With GGA-PBEsol, we obtain for the (11-20) surface of Mg3SSe2 (P3m1) (4.1 Å film) an ionization potential of 6.13 eV.